Simulation summary

CePt5Sb (R-3m) by r²SCAN → magnetization M 0.00 μ_B/atom
O3Rb2V (P2_1/m) by r2SCAN+U (remark: the magnetic order is undecided) → magnetization M 0.17 μ_B/atom